DFT results

When an α-Mg3Sb2(01-11)/tetragonal CuInSe2(110) heterostructure, lattice match 2 is calculated with r²SCAN+rVV10 with HSE06 band edges, the valence offset (film less substrate) is 0.232 eV and the conduction offset (film less substrate) is 0.00793 eV.

We ran r²SCAN+rVV10 with HSE06 band edges on an orthorhombic TiP2S6(110)/tetragonal CaMoO4(112) heterostructure and found that its valence offset (film less substrate) is 1.69 eV and its conduction offset (film less substrate) is -0.805 eV.

We ran r²SCAN+rVV10 on I-43d Bi4Si3O12(100) on P42/mmc PtS(101) and found that its work of separation is 1.05 J/m², its shortest distance across is 2.03 Å and its interface dipole is -0.560 eV.

We ran r²SCAN+rVV10 with HSE06 band edges on a tetragonal BaO2(001)/rock-salt LiF(100) heterostructure and found that its valence offset (film less substrate) is 3.82 eV and its conduction offset (film less substrate) is -4.17 eV.

We ran r²SCAN+rVV10 on the cubic TiN(100)/rhombohedral NaTmS2(10-11) interface and found that its shortest distance across is 2.44 Å and its interface dipole is 0.290 eV.

When the hexagonal Nb3Se4(10-10)/cubic V3Si(100) interface is calculated with r²SCAN+rVV10, the work of separation is 2.29 J/m², the shortest distance across is 2.52 Å and the contact potential is -0.251 eV.

We ran r²SCAN+rVV10 with HSE06 band edges on the fcc Au(111)/cubic YN(100) interface (remark: this method failed a lab check: a barrier's change between two metals on one substrate) and found that its electron barrier is 0.130 eV and its hole barrier is 0.934 eV.

We ran r2SCAN on Ba2 Ca1 O3 [P-3m1] and found that its magnetic moment is 0.00 μB per atom.

We ran r²SCAN+rVV10 on Cu(111) on top of MgF2(110) (remark: this method failed a lab check: a work of adhesion's change between two substrates) and found that its work of separation is 0.560 J/m², its work of adhesion (at most twice the metal's surface energy) is 0.562 J/m² and its contact angle is 134 degrees.

We ran r²SCAN+rVV10 with HSE06 band edges on a tetragonal MgF2(100)/half-Heusler HoNiSb(110) heterostructure (remark: 4f levels left out) and found that its valence offset (film less substrate) is -7.42 eV and its conduction offset (film less substrate) is 1.80 eV.

When the ferroelectric orthorhombic HfO2(110)/cubic C(110) interface, lattice match 2 is calculated with r²SCAN+rVV10, the shortest distance across is 1.32 Å.

When a trigonal Sm2O2S(0001)/cubic Ge(111) heterostructure is calculated with r²SCAN+rVV10 with HSE06 band edges (remark: 4f levels left out), the valence offset (film less substrate) is -3.00 eV and the conduction offset (film less substrate) is 0.260 eV.

We ran r²SCAN+rVV10 with HSE06 band edges on P2/c InTaO4(11-1) on P63mc CdSe(10-10) and found that its valence offset (film less substrate) is -2.25 eV and its conduction offset (film less substrate) is 1.66 eV.

We ran r²SCAN+rVV10 with HSE06 band edges on P42/mnm MgF2(100) on Fm-3m GeTe(100) and found that its valence offset (film less substrate) is -6.97 eV and its conduction offset (film less substrate) is 2.38 eV.

When the hexagonal CaIn2P2(0001)/hexagonal WS2(0001) interface is calculated with r²SCAN+rVV10, the work of separation is 0.416 J/m², the shortest distance across is 2.87 Å and the interface dipole is -0.394 eV.

When Pm-3m NdCd(110) on Pm-3m ThTe(110) is calculated with r²SCAN+rVV10, the work of separation is 1.94 J/m², the shortest distance across is 3.34 Å and the contact potential is 0.886 eV.

We ran r²SCAN+rVV10 with HSE06 band edges on a cubic K2Se(110)/cubic Ge(110) heterostructure, lattice match 3 and found that its valence offset (film less substrate) is -2.34 eV and its conduction offset (film less substrate) is -0.0495 eV.

When the fcc Rh(111)/trigonal CaCd2Sb2(0001) interface is calculated with r²SCAN+rVV10 (remark: this method failed a lab check: work of separation), the work of separation is 2.20 J/m².

We ran r²SCAN+rVV10 on the orthorhombic Sb2S3(100)/tetragonal WO3(001) interface and found that its work of separation is 0.181 J/m², its shortest distance across is 2.76 Å and its interface dipole is -1.17 eV.

We ran r²SCAN+rVV10 on Nb(110) on top of tetragonal zirconia-type HfO2(001) and found that its spacing is 1.44 Å.

When the tetragonal ZrS(001)/orthorhombic Ca2Si(100) interface is calculated with r²SCAN+rVV10 with HSE06 band edges (remark: this method failed a lab check: a barrier's change between two metals on one substrate), the electron barrier is 0.776 eV and the hole barrier is -0.0997 eV.

When the L10 MnPt(001)/fcc Al(100) interface is calculated with r²SCAN+rVV10, the work of separation is 5.25 J/m², the shortest distance across is 2.61 Å and the contact potential is 0.903 eV.

We ran r²SCAN+rVV10 on Fm-3m Co(100) on I-42m Ag2BaGeS4(001) and found that its shortest distance across is 2.20 Å and its interface dipole is -0.193 eV.

When C2/m CuAl(11-2) on F-43m TiPtSn(110) is calculated with r²SCAN+rVV10 with HSE06 band edges (remark: this method failed a lab check: a barrier's change between two metals on one substrate), the electron barrier is 0.492 eV and the hole barrier is 0.713 eV.